CoSi2 (597) surface, fluorite-type, no reconstruction, stoichiometric stepped surface with (111) terraces ending in a full Si-Co-Si layer, edge termination ranked second in stability by PBEsol at the midpoint of the chemical potential range, minimum coordination number 5 (on Si) / RPBE on rescaled PBEsol geometries (remark: not checked against measurements) / electron work function: 4.8 eV
TiSi (Pnma), (100) surface, FeB-type structure, axes b < c < a, 19.5 Å slab, relaxed in the 1×1 cell, cut between atomic planes 0.96 Å apart, with Ti outermost on both sides / r²SCAN (remark: r2SCAN probably overstates the clean faces' magnetism) / electron work function: 2.9 eV
Rh (Fm-3m), cleavage fracture on a (111) plane decorated with Bi_Rh substitutional defects, Γ_Bi = 4.0 nm⁻² (1 per 4 primitive 2D cells), cell charge q = 0, cut between atomic planes spaced by 2.19 Å, post-cleavage state with Bi on the geometry-optimized surface / r²SCAN / electron work function (of the face with Bi): 4.2 eV
Cd (10-10) surface (P6_3/mmc), 15.4 Å slab model, cleavage plane between atomic layers spaced 1.71 Å apart, reconstructed with lateral cell dimensions 2.96 Å × 11.61 Å / r²SCAN (remark: may depend on the slab's thickness) / electron work function: 3.9 eV; vs expt.: Cd (hexagonal close packed, P63/mmc): work function = 4.22 eV